Computed values

c-C(CHCH3)CHCHCHCH/Rh(211) was studied in rev-vdW-DF2, where its shortest adsorbate-to-substrate C–Rh bond distance equals 2.10 Å and its maximum C–C bond distance in the adsorbate equals 1.51 Å.